DFT results

With GGA-PBEsol, we obtain for C<sub>6</sub>Si<sub>2</sub>Ta<sub>3</sub>Zr (space group P3m1) a calculated band gap of 0.00 eV.

With r2SCAN+D3(BJ), we obtain for C<sub>18</sub>H<sub>8</sub>N<sub>4</sub>S<sub>2</sub> (space group C2/m) (external pressure of 1 GPa) a calculated band gap of 0.58 eV.